Simulation summary

Crystal & Symmetry & Case & Method & Remark & Result \\
\hline
zinc-blende boron monoarsenide & - & point defect Ir$_{B}$ & r2SCAN & - & shortest Ir–As separation, defect charge 0 2.25 Å; off-center displacement of Ir (charge state 0) 0.26 Å; shortest Ir–As separation, defect charge -1 2.25 Å; off-center displacement of Ir (charge state -1) 0.26 Å \\
C (carbon) & Fd-3m, No. 227 & Al$_{C}$-C$_{i}$ associate, lowest-energy configuration for each charge state & HSE06 & the spin is unsure & double acceptor level (−/2−) above E$_{v}$ 3.98 eV; pressure coefficient of ε(-1/-2) − E$_{V}$ 0 meV/GPa; d[E$_{C}$ − ε(-1/-2)]/dP 5 meV/GPa \\
gaseous Ti2(C7H12N3)4(NtBu)2 (C7H12N3 has SMILES C1CN=C2[N-]CCCN2C1) & - & from the crystal with space group Pbca, 4 formula units per primitive cell & rev-vdW-DF2 & - & dipole moment μ 0.00 D; average Ti–N bond length 2.134 Å; average Ti–C bond length 2.618 Å; mean Ti···Ti distance of bridged pairs 3.457 Å \\
silicon-rich hydrogenated amorphous silicon nitride (SiN:H) with 13% H (modelled as Si52N56H16) & - & one H2 molecule, at one cell's lowest site, centred 2.24 Å from the nearest atom of the undisturbed glass, closest contact H to H 2.16 Å, at rest & r2SCAN+rVV10 & the glass is a bond-switching model & harmonic vibrational frequency of the guest's highest mode with the glass atoms frozen 4310 cm⁻¹; 2nd highest harmonic vibrational wavenumber of the guest in the rigid glass 400 cm⁻¹; 3rd highest harmonic frequency of the guest (host atoms fixed) 260 cm⁻¹; 4th highest guest harmonic frequency in the frozen-host approximation 240 cm⁻¹; 5th highest guest harmonic frequency in the frozen-host approximation 210 cm⁻¹ \\
antipolar orthorhombic (Pbca) ZrO2 with Al on 6.25% of the cation sites and Ta on 6.25% of the cation sites & - & clamped to the polar phase's (001) plane at +2% biaxial strain, in its own lowest orientation, one quasi-random Zr28Al2Ta2O64 cell & r2SCAN & not checked against measurements & relative phase energy with the monoclinic film taken as zero 100.7 meV per formula unit \\
amorphous Rh65Ta35 & - & melt-quenched & PBEsol & a learned potential made the glass & ρ 14.2 g/cc \\
amorphous gallium-zinc oxide (1:1 Ga:Zn) & - & O atom (bonded to 1 Ga and 3 Zn; 3.12 Å from the defect) at an O vacancy holding one H (charge +1; as H on metal; the missing O was bonded to 1 Ga and 2 Zn; nearest metals Zn at 1.7 Å, Zn at 2.0 Å, Ga at 2.9 Å, Ga at 3.0 Å and Ga at 3.4 Å) & HSE06 on r2SCAN geometries & such values missed their lab check; a learned potential made the glass & nuclear quadrupole coupling constant C_Q of ¹⁷O 3.28 MHz \\
polar orthorhombic (Pca21) Hf0.5Zr0.5O2 with Ge on 3.12% of the cation sites and Ti on 3.12% of the cation sites & - & stress-free, one quasi-random Hf15Zr15GeTiO64 cell, uniform polarization reversal with oxygen crossing the cation planes, through Pbcm & HSE06 on r2SCAN+rVV10 geometries & - & computed VBM–CBM gap (at the transition state) 4.78 eV \\
glassy Ga$_{2}$O$_{3}$ & - & reaction Ga-O + H2 → Ga-H + H-O of one molecule with one Ga-O bond, at one 1.78 Å bond picked for a low transition state and for a low product, with the attacked Ga bonded to 4 O, and the leaving O to 2 Ga at an angle of 140° to the bond, with the molecule beside it, before it reacts & r2SCAN+rVV10 & a learned potential made the glass & Bader atomic charge Q of the attacked gallium centre 1.94 e; q$_{Bader}$(leaving O) -1.29 e; Bader effective charge of the attacking H atom from the molecule -0.02 e; Bader charge on the transferred H atom 0.01 e \\
Ni$_{3}$Si (trinickel silicide) & Pm-3m, No. 221 & point defect Co$_{Ni}$, Δμ$_{i}$ ≤ 0 and vacancy E$_{f}$ ≥ 0 as the only bounds on the rich limits, no limits from other compounds & RPBE on r2SCAN geometries & not checked against measurements & solution energy of Co under Ni-rich conditions, relative to bulk Co 0.37 eV; solution energy of Co under Si-rich conditions, relative to bulk Co -0.20 eV \\
AlSb (aluminium antimonide) & F-43m, No. 216 & Sb vacancy at the Al core of the 30° Shockley partial, Burgers vector 1/6⟨112⟩, line along ⟨110⟩, glide plane (111), core structure: glide set, with its core atoms paired along the line, one defect per 17.5 Å of line & r2SCAN & this method missed its lab check in Si; includes the potential of a charged line, which depends on the cell & binding energy to the dislocation in charge state -1 (positive = attractive) 1.02 eV; binding energy to the dislocation in charge state +1 (positive = attractive) 1.11 eV \\
ordered Hf$_{0.5}$Zr$_{0.5}$O$_{2}$ & Pc, No. 7 & W$_{Hf}$-V$_{Hf}$ associate, polar orthorhombic phase, Hf and Zr in alternate (001) planes, charge -1, spin 1/2, about C1 symmetry, nucleus: Zr with 7 O at 2.03 to 2.30 Å, 4.17 Å from the atom with the most spin & HSE06 & this charge is never the stable one; the isotropic part lacks core polarization & ⁹¹Zr dipolar hyperfine term T (A∥ = a$_{iso}$ + 2T) -2.79 MHz \\
amorphous gallium-zinc oxide (2:1 Ga:Zn) & - & O vacancy holding one H (charge 0; as H on metal; the missing O was bonded to 2 Ga and 1 Zn; nearest metals Ga at 1.7 Å, Ga at 2.1 Å, Zn at 2.2 Å, Ga at 3.1 Å and Ga at 3.3 Å) & HSE06 & not checked against measurements; a learned potential made the glass; it may ionize in a larger cell & energy above the average of the two neighbouring charge states (positive values indicate a form that is never stable) 0.64 eV \\
α-AlF3(01-12) with one added AlF3 unit & - & reaction Al(OH)3* → Al(OH)3(g) at the added Al atom (originally bonded to 5 F), 1.92 nm² cell & ωB97M-V//r2SCAN+rVV10 & not checked against measurements; a state is an ion pair, not a neutral adsorbed molecule & etch product desorption energy 4.49 eV \\
H-saturated Si(001)-(2×1) surface & - & reaction GeH3SiH3(g) + H* → GeH3* + SiH4(g) (exchange with a surface group; the molecule's Ge atom gives one of its own H atoms to the leaving group, and takes the surface's) at a surface Ge atom next to Si, cell area 2.36 nm² & transition-state theory on rev-vdW-DF2//r2SCAN+rVV10 & not checked against measurements & log10 of the first-order rate constant in s⁻¹ for barrier crossing from the adsorbed state at 800 °C 7.2; log10 of the first-order rate constant in s⁻¹ for barrier crossing from the adsorbed state at 1000 °C 8.2 \\
Mg-doped AlSb (F-43m, 5.4×10²⁰ cm⁻³, 3.12% of Al sites substituted) & - & neutral dopants in a periodic supercell, lattice constants fixed at the undoped r2SCAN+rVV10 values, without SOC & TASK on r2SCAN geometries & the same calculation in HSE06 missed its lab check & computed band gap change of the undoped host at the same hole concentration in a jellium background 0.019 eV; hole optical mass in the jellium-doped pure host at equal carrier density 0.410 m0; unscreened plasma energy E$_{p}$ of the host crystal with the same hole density compensated by jellium instead of dopant ions 1.34 eV \\
amorphous indium gallium zinc oxide with an atomic ratio of In:Ga:Zn = 2:3:1 & - & Ga atom (neighbours O at 1.86, 1.90, 1.91 and 1.99 Å; H at 1.63 Å; nearest metal Ga at 3.00 Å; 1.63 Å from the defect) at an O vacancy with one H 2.9 Å away (charge -1; as H on metal; the missing O was bonded to 2 In and 2 Ga; the metals nearest to the vacant site are Zn at 0.9 Å, In at 2.2 Å, In at 2.4 Å, Ga at 2.6 Å and Zn at 3.4 Å) & HSE06 ΔSCF on r2SCAN geometries & not checked against measurements; a learned potential made the glass; metals trap two of the electrons, and in HSE06 such forms are almost never as stable as charge +1; without the cell's charged background, about 0.2 eV higher per unit of positive charge & core-electron binding energy shift ΔCEBE of Ga 2p from the Ga mean in the defect-free film -0.37 eV \\
TaAl$_{3}$ (tantalum trialuminide) & I4/mmm, No. 139 & D022, uniaxial [100] tension under a fixed hydrostatic pressure of 4 GPa, all other stress components relaxed, stress and strain taken as increments from the hydrostatic state & RPBE & - & true stress at 1% tensile strain 2.14 GPa; true stress at 2.5% tensile strain 5.29 GPa; true stress at 5% tensile strain 10.3 GPa; true stress at 7.5% tensile strain 14.7 GPa; true stress at 10% tensile strain 18.2 GPa; true stress at 12.5% tensile strain 20.8 GPa \\
O vacancy decorated with NH near the interface of amorphous HfO$_{2}$ on amorphous SiO$_{2}$ & - & depth in a-HfO$_{2}$ = 0.3 Å, relative to interface 1 & r2SCAN & one site in one model; a metastable level in HSE06; the glass itself may hold the carrier; the same calculation in HSE06 missed its lab check & thermodynamic transition level ε(+2/+1) relative to the valence band maximum of amorphous HfO$_{2}$ 0.19 eV; thermodynamic transition level ε(+1/0) relative to the valence band maximum of amorphous HfO$_{2}$ 0.29 eV \\
monoclinic hafnium dioxide & P2$_{1}$/c, No. 14 & S$_{O}$-V$_{O}$ associate, on O bonded to 3 Hf at 2.08 Å on average and O bonded to 3 Hf at 2.08 Å on average, magnetization 1 μB per cell at charge +3 and 0 μB per cell at charge +2, not the lowest-energy form at charge +2 & DD-r2SCAN & it has rearranged away from the named sites; one charge is never the lowest (negative U); the host also self-traps holes; such values missed their lab check & vertical emission energy for radiative capture of a hole by the defect in charge state +2 0.47 eV; vertical optical ionization energy, hole to the valence band, initial charge state +3 2.85 eV \\
short-circuited TiN(111)/AlN(0001)/TiN(111) capacitor with a wurtzite film and Ti-terminated electrodes & - & 8 cation planes thick, rock-salt TiN strained to fit the film, abrupt single-domain model, with 1 N added for each outermost cation at its top interface, polarized away from the top interface & PBEsol on r2SCAN+rVV10 geometries & not checked against measurements; an electrode reconstructed & out-of-plane electric field E$_{film}$ (negative if opposed to the polarization P) -6.5 MV/cm \\
hexagonal La2O3 & P-3m1 & Si on La's site, charge 0, spin 1/2, about Cs symmetry, nucleus: La with 7 O at 2.35 to 2.74 Å, 8.64 Å from the atom with the most spin & DD-PBE0 on HSE06 geometries & this charge is never the stable one; probably depends on the cell's size & net unpaired spin inside the atomic Voronoi polyhedron 0.003 electrons \\
GaN (gallium mononitride) & - & point defect Al$_{i}$, +1 charge state, excluding phonon scattering by free carriers, isotropic average & PBEsol (partly with r2SCAN force constants) + T-matrix and Boltzmann transport & the same calculation in r2SCAN missed its lab check on dopants that give free carriers; the defect's scattering is probably a little low; rough, as an atom is too loosely held to be harmonic & lattice thermal conductivity (LTC) with 1 × 10^17 defects/cm^3 at T = 300 K 223 W m⁻¹ K⁻¹; phonon heat conductivity for 1 × 10¹⁸ defects per cubic centimetre at 300 K 215 W m⁻¹ K⁻¹; κ$_{ph}$ (T = 300 K, n$_{def}$ = 1 × 10¹⁹ cm⁻³) 175 W m⁻¹ K⁻¹; lattice thermal conductivity at 300 K for a defect concentration of 1 × 10²⁰ cm⁻³ 82.0 W m⁻¹ K⁻¹; lattice thermal conductivity at 300 K for a defect concentration of 1 × 10²¹ cm⁻³ 26.0 W m⁻¹ K⁻¹ \\
adsorbate-free Mo(110) & - & N atom (bonded to 2 C and Zr) of intact adsorbed Zr(NEtMe)4, adsorbed at a surface density of 0.65 × 10¹⁴ per cm² & PBEsol ΔSCF on r2SCAN+rVV10 geometries & its lab check passed, but had no case like this; the hole is probably overscreened in this small cell; a charge-transfer final state, so the main line may lie higher & binding energy of the N 1s photoemission line (zero at the Fermi level, calibrated using one measured line) 398.18 eV \\